{"compound": "atomic S on the Si-terminated hexagonal MoSi2(10-11) surface", "system": "most favorable site, 1.4 S atoms nm⁻²", "method": "RPBE on rescaled rev-vdW-DF2 geometries", "remark": "the same calculation in rev-vdW-DF2 missed its lab check on pure metals", "binding energy of S on the surface with respect to gaseous H₂S − H₂ (negative when exothermic) [eV]": -1.15}
{"compound": "Ga₂O₃ (amorphous)", "system": "H atom (neighbours Ga at 1.60 Å (which has 4 O); nearest O at 2.52 and 2.60 Å) at interstitial H (charge -1; as H on metal; nearest metals Ga at 1.6 Å, Ga at 2.3 Å, Ga at 3.0 Å, Ga at 3.1 Å and Ga at 3.2 Å)", "method": "DFT (r2SCAN)", "remark": "such values missed their lab check, which had only other elements; a learned potential made the glass; usually not the lowest form at this charge", "²H QCC (C_Q) [MHz]": 0.071, "quadrupole asymmetry parameter η": 0.09}